When Fe3In (P63/mmc) is calculated with PBEsol, the formation enthalpy is 0.10 eV atom⁻¹.

When MgZn2S2Se (Imm2) is calculated with SOGGA, the formation enthalpy is -0.88 eV atom⁻¹.

When Al2Zr6P (P-62m) is calculated with r²SCAN, the formation enthalpy is -0.68 eV atom⁻¹.

We ran LDA on Nb2Pb3O8 (R-3m) (remark: doubtful: it includes the strain energy of another functional's geometry) and found that its formation enthalpy is -2.15 eV atom⁻¹.

We ran r²SCAN on In4Cu4Pd4ZrHf3 (P-43m) and found that its formation enthalpy is -0.50 eV atom⁻¹.

We ran r²SCAN on Cu5Pd6V (Cmmm) and found that its formation enthalpy is -0.17 eV atom⁻¹.

When SrPtAuAl5 (Imm2) is calculated with vdW-DF2 (remark: doubtful: it includes the strain energy of another functional's geometry), the formation enthalpy is -0.62 eV atom⁻¹.

We ran GAM on Co2Ir (C2/m) (remark: doubtful) and found that its formation enthalpy is 0.01 eV atom⁻¹.

When SnInAg (R3m) is calculated with MACE-MPA-0 (machine-learned potential), the formation enthalpy is 0.04 eV atom⁻¹.

When SnBi2O5 (Cmc2_1) is calculated with r²SCAN, the formation enthalpy is -1.44 eV atom⁻¹.

We ran AM05 on Al3ZnNi4 (P4/mmm) (remark: doubtful: it includes the strain energy of another functional's geometry) and found that its formation enthalpy is -0.60 eV atom⁻¹.

We ran MACE-MPA-0 (machine-learned potential) on Ga2Mo2Ti (P4/mbm) and found that its formation enthalpy is -0.17 eV atom⁻¹.

We ran PBEsol on SnAlIr2Fe12 (P2/m) and found that its formation enthalpy is -0.02 eV atom⁻¹.

We ran PET-MAD-S 1.6 (machine-learned potential) on MgCa3C6 (Pm) and found that its formation enthalpy is -0.21 eV atom⁻¹.

We ran WC on Ba2CaAlGaP4 (Cm) (remark: doubtful: it includes the strain energy of another functional's geometry) and found that its formation enthalpy is -0.95 eV atom⁻¹.

We ran AM05 on Ta4Nb4HfTiC10 (P2/m) (remark: doubtful: it includes the strain energy of another functional's geometry) and found that its formation enthalpy is -0.73 eV atom⁻¹.

When Mo2Ta5 (R-3m) is calculated with AM05, the formation enthalpy is -0.11 eV atom⁻¹.

When MnNiSe3 (R-3) is calculated with PBEsol (remark: not the ground state), the formation enthalpy is -0.34 eV atom⁻¹.

We ran r²SCAN on Al6NiCu2Co3 (Pm) and found that its formation enthalpy is -0.47 eV atom⁻¹.

We ran PET-MAD-S 1.6 (machine-learned potential) on AgCuMgI4 (I-4) and found that its formation enthalpy is -0.78 eV atom⁻¹.

We ran PBEsol on V2MoAu (P4/nmm) and found that its formation enthalpy is -0.09 eV atom⁻¹.

We ran r²SCAN on Sn2Pb2SSe3 (P4mm) (remark: doubtful: it includes the strain energy of another functional's geometry) and found that its formation enthalpy is -0.53 eV atom⁻¹.

We ran HSE06 on Zn4TaZr5 (P4/mmm) (remark: doubtful: it includes the strain energy of another functional's geometry) and found that its formation enthalpy is -0.20 eV atom⁻¹.

When a nanosheet of TaZr4S10 (C2/m) (1 layer) is calculated with SCAN+rVV10 (remark: doubtful: it includes the strain energy of another functional's geometry), the formation enthalpy is -1.62 eV atom⁻¹.